DFT results

At the r²SCAN level, an ordered alloy with Ga on 1 of 8 In sites in InP [F-43m] (neutral In7GaP8 cell of symmetry F-43m, in tension along [111], other stresses relaxed) shows a [1-10] lateral strain at a longitudinal tensile strain of 13.8% of -1.9 %, a [1-10] lateral strain at a longitudinal tensile strain of 15% of -1.9 % and a [1-10] lateral strain at a longitudinal tensile strain of 17.5% of -2.0 %. According to r²SCAN on r²SCAN+rVV10 geometries, the adsorbed product of the step SiCl4 → SiCl3* + Cl* on bare Rh(111) (coverage 1.01 per nm²) (remark: the product may have lower forms) has a Φ_(surface+adsorbate) of 5.16 eV. According to rev-vdW-DF2, HCOO on Ir(211) in the presence of preadsorbed acac (1.6 ligands/nm²) (1.82 nm² cell, acac: acetylacetonate) (remark: the layer rearranges into a lower form than its reference; the search may have missed a lower arrangement of the layer) has a Bader charge on the adsorbate (net) of -0.54 e, a work function shift upon adsorption of -0.10 eV and a harmonic ν_max of the adsorbate of 2959 1/cm. According to r²SCAN ΔSCF on r²SCAN+rVV10 geometries, an O atom (in C6O5W; bonded to C; O-C 1.15 Å; one of 2 alike) of reacted W(CO)6 (split into C6O5W (on Si and Ti) and O (on Si and Ti)) on clean C54 TiSi2(001) surface (coverage 0.64 per nm²) (remark: its lab check passed, but had no case like this; the thin slab distorts; the surface is metastable, as it has a lower form; other products may be lower; a charge-transfer final state, so the main line may lie higher) has an O 1s core-level binding energy (CLBE, Fermi-level reference, aligned to one measured peak) of 532.79 eV. At the DD-r²SCAN level, a Zn vacancy defect neighboring a N-on-O substitution in wurtzite zinc oxide [P6_3mc] (net spin 1 μB at charge 0 and 2 μB at charge -1, in a metastable form at charge 0) (remark: one charge is never the lowest (negative U); may be a broken-symmetry spin state; such values missed their lab check) shows a Franck–Condon relaxation energy in charge state 0 after a vertical transition from charge state -1 of 0.76 eV, an electron–phonon coupling strength (Huang–Rhys factor) in charge state 0, from the geometry of charge state -1 of 25, an effective harmonic phonon energy of the q = 0 potential energy curve in the 0/-1 configuration coordinate diagram of 26 meV, a Franck–Condon relaxation energy in charge state -1 after a vertical transition from charge state 0 of 0.98 eV, an electron–phonon coupling strength (Huang–Rhys factor) in charge state -1, from the geometry of charge state 0 of 27 and an effective harmonic phonon energy of the q = -1 potential energy curve in the 0/-1 configuration coordinate diagram of 32 meV. At the PBEsol ΔSCF on r²SCAN+rVV10 geometries level, a C atom (in C5CrO5; bonded to O and Cr; C-O 1.15 Å, C-Cr 1.89 Å; one of 4 alike) of the adsorbed product of the step Cr(CO)6 → Cr(CO)5* + CO on low-cristobalite SiO2 (101) facet terminated by single silanols at 4.9/nm² (coverage 0.61 per nm²) (remark: its lab check passed, but had no case like this; the product may have lower forms; less sure, as electrons probably drifted into a level that the hole pulls down) shows a C 1s binding energy (referenced to the vacuum level of the adsorbate-free surface, calibrated to one measured line) of 292.34 eV. At the HSE level, a Cr-on-La substitution in hexagonal lanthanum oxide (charge -2, spin 5/2, about C1 symmetry, nucleus: O with 1 Cr at 2.03 Å and 3 La at 2.35 to 2.43 Å, 2.03 Å from the atom with the most spin, mean of 2 alike) (remark: this charge is never the stable one; the ground state is unsure) shows a ¹⁷O HFC principal value Aii (lowest in magnitude) of 0.77 MHz, a ¹⁷O principal hyperfine coupling constant (middle by magnitude) of -0.85 MHz, an oxygen-17 hyperfine interaction tensor eigenvalue farthest from zero of 3.28 MHz and a core-polarization contribution to the ¹⁷O isotropic hyperfine coupling constant of 0.12 MHz. According to r²SCAN, an O atom (bonded to 2 In and 2 Zn; 2.82 Å from the defect) at an O vacancy with one H 3.4 Å away (charge -1; as H on metal; the missing O was bonded to 3 In and 1 Zn; the metals nearest to the vacant site are In at 1.7 Å, Zn at 2.0 Å, Zn at 2.2 Å, Zn at 2.7 Å and Zn at 3.0 Å) in amorphous In-Zn mixed oxide with a molar In-to-Zn ratio of 1:3 (remark: not checked against measurements; a learned potential made the glass; it may ionize in a larger cell; metals trap two of the electrons, and in HSE06 such forms are almost never as stable as charge +1; without the cell's charged background, about 0.2 eV higher per unit of positive charge; with the core hole its sign may differ) has an initial-state contribution to the O 1s binding energy shift from the average over O atoms in the defect-free film of 0.33 eV and an initial-state O 1s core-level binding energy shift relative to the same atom in the defect-free structure of 0.18 eV. According to r²SCAN, a Ga atom (bonded to 5 O at 1.83 to 2.13 Å) in amorphous In-Ga-Zn-O (In:Ga:Zn = 10:1:1) (defect-free, quenched sample 7) (remark: such values missed their lab check; a learned potential made the glass; the sign means little, as η is near 1) has a nuclear quadrupole coupling constant C_Q of ⁷¹Ga of 16.0 MHz and an electric field gradient asymmetry parameter of 0.97. According to rev-vdW-DF2, an ordered monolayer of the amine C18H39N (R-NH2 → RNH2*, R = octadecyl) on adsorbate-free NiAl(110) (3.46 molecules per nm², 2 per cell) (remark: this kind of calculation missed its lab check; such tilts were far too large) has an average tail tilt angle from the surface normal of 52.5 deg. At the HSE06 ΔSCF on r²SCAN+rVV10 geometries level, a C atom (bonded to N and 2 C; C-N 1.36 Å, C-C 1.40 to 1.41 Å) of intact adsorbed benzotriazole on clean (101)-oriented anatase-type TiO2 surface (coverage 0.86 per nm²) (remark: its lab check passed, but had no case like this) shows a C 1s binding energy (referenced to the vacuum level of the adsorbate-free surface, calibrated to one measured line) of 291.14 eV. According to r²SCAN+rVV10, an O vacancy near the interface of SiO2 on relaxed Si0.25Ge0.75(001) (1.4 Å into the amorphous SiO2 from interface 1, total charge 0, reaction: Si-Si + H2 → Si-H + H-Si) (remark: one path at one site in one model; the reactants have a lower arrangement; not checked against measurements) has a ΔEIS vs. neutral site + H2(g) of -0.07 eV. According to HSE, a Zr-on-Al substitution neighboring a La-on-Al substitution in corundum (alumina) (charge +2, spin 1/2, about C1 symmetry, nucleus: O with 4 Al at 1.85 to 1.97 Å, 2.58 Å from the atom with the most spin) has a spin-up minus spin-down p occupation in the atom's PAW sphere of 0.023 electrons. According to DFT-LDA, the polar Pca2₁ phase of HfO2 with 6.25 cat.% La and 6.25 cat.% V (stress-free, one quasi-random Hf28La2V2O64 cell, uniform polarization reversal through the tetragonal structure) (remark: the same calculation in r2SCAN+rVV10 missed its lab check; the tetragonal structure is distorted; real films switch at far lower fields) has a homogeneous-switching coercive field from the path's steepest slope, forward of 10.5 MV/cm and an intrinsic coercive field from max. dE/dP along the path, backward switching of 11.3 MV/cm. According to PBEsol on HSE06 geometries, C on O's site next to F on O's site in HfO2 [Pca21] (charge 0, spin 1/2, on the O site with 3 Hf at a mean 2.10 Å and the O site with 4 Hf at a mean 2.18 Å, about C1 symmetry, nucleus: O with 3 Hf at 2.01 to 2.17 Å, 2.82 Å from the atom with the most spin) (remark: this charge is never the stable one; the electron may be partly the host's own) has an isotropic hyperfine parameter a for ¹⁷O of -6.85 MHz, an anisotropic ¹⁷O hyperfine coupling constant b (A∥ = a + 2b) of -3.62 MHz, a CQ(¹⁷O) of 1.48 MHz and a spin-up minus spin-down electron count in the atom's Voronoi cell of 0.023 electrons. At the PBE0-D3(BJ)/SMD//B3LYP-D4 level, aqueous-phase H2PO4⁻ attack cleaving the Si–O linkage of a Si(OH)3-OB(OH)2 cluster representing borosilicate glass (3 further explicit waters, etchant at 1 mol/L, associative path) (remark: this method missed its lab check) shows a free energy of the pre-reaction complex with respect to the isolated reactants at 25 °C of -6.9 kJ/mol, an activation free energy from the separated reactants to the first transition state (Si–O bond formation) at 25 °C of 23.6 kJ/mol, a free energy ΔG of the reaction intermediate referenced to infinitely separated reactants (adduct, 25 °C) of 20.0 kJ/mol, a G(TS2) − G(separated reactants) for Si–O bond breaking with H transfer at 25 °C of 45.9 kJ/mol and a ΔG of the product complex vs. separated reactants (25 °C) of -2.1 kJ/mol. According to r²SCAN, boron trapped by the silicon vacancy in palladium silicide [P-62m] (the lowest of the inequivalent Si sites, B next to 9 Pd) has a lowest of the three local vibrational mode energies of B (host atoms fixed) of 31 meV, a B vibrational energy ħω (middle of three modes, frozen host lattice) of 31 meV and a vibrational quantum hν of B in a rigid host (stiffest of three modes) of 50 meV. According to HSE, a W-on-Ga substitution in wurtzite gallium nitride (charge +1, spin 1, about C3v symmetry, nucleus: N with 1 W at 1.98 Å and 3 Ga at 1.98 to 1.99 Å, 1.98 Å from the atom with the most spin, mean of 3 alike) has a smallest-magnitude principal value of the ¹⁴N hyperfine tensor of -1.27 MHz, a ¹⁴N principal hyperfine coupling constant (middle by magnitude) of -2.75 MHz, a largest-magnitude principal component of the nitrogen-14 hyperfine interaction of -4.24 MHz and a core-polarization contribution to the ¹⁴N isotropic hyperfine coupling constant of -0.32 MHz. At the rev-vdW-DF2 level, an ordered monolayer of the sulfonic acid C18H38O3S (R-SO3H → RSO3* + H*, R = octadecyl, H* on a surface anion) on adsorbate-free MgO(100) (3.25 molecules per nm², 2 per cell) shows a number of gauche torsions along the tails, Ng of 0 per cell, an avg. no. of bonds to substrate of 2.5 per molecule and an average adsorbate–substrate bond length d(O–Mg) of 2.16 Å. At the r²SCAN level, a free-standing (100) slab, 1.03 nm thick, of ditantalum silicide [I4/mcm] (10 atomic layers, both faces Si-terminated, 300 K, current along [001], by projection on atomic spheres) shows a fraction of the ballistic conductance carried by layer 1 from the top (Si) of 3.5 %, a fraction of the ballistic conductance carried by layer 2 from the top (Ta) of 16.1 %, a fraction of the ballistic conductance carried by layer 3 from the top (Ta) of 15.1 %, a fraction of the ballistic conductance carried by layer 4 from the top (Si) of 1.4 % and a fraction of the ballistic conductance carried by layer 5 from the top (Ta) of 13.9 %. At the r²SCAN on HSE06 geometries level, Ga on the As site neighboring Ga on the As site in zinc blende gallium arsenide (charge 0, spin 1, about Cs symmetry, nucleus: As with 4 Ga at 2.44 to 2.46 Å, 4.11 Å from the atom with the most spin, mean of 2 alike) (remark: the ground state is unsure; the isotropic part lacks core polarization; in a test radical the isotropic part was over 25% off the all-electron value) shows a ⁷⁵As isotropic hyperfine coupling constant a_iso of 18.9 MHz and a b(⁷⁵As) (anisotropic hf term, A∥ = a + 2b) of 7.40 MHz. At the r²SCAN level, Mg on Sc's site next to N on O's site in cubic Sc2O3 [Ia-3] (charge 0, C1 symmetry) shows a bond length r(N–O) in the defect centre of 1.563 Å, an average Mg–O bond length over 2 bonds to the defect Mg of 2.007 Å and a total magnetic moment (spin contribution) of 0 Bohr magnetons. According to r²SCAN, interstitial H in amorphous In-Sn oxide (In:Sn = 9:1) (charge -1, with H bonded to In at 1.86 Å, Sn at 1.90 Å, and 2.46 Å from the nearest O) (remark: a learned potential made the glass; this method's wavenumbers just missed their lab check) has an ω_max of H (harmonic) of 1360 1/cm and a Bader charge of the hydrogen atom of -0.42 e. According to RPBE + defect scattering theory, an Al vacancy defect neighboring an interstitial C atom in Al5W [P6_322] (vacancy on the 6g Al site) (remark: not checked against measurements; only the initial slope, as a whole at.% may add far less) has a direction-averaged residual resistivity per atomic percent in the dilute limit of 51.9 μΩ cm per at.%.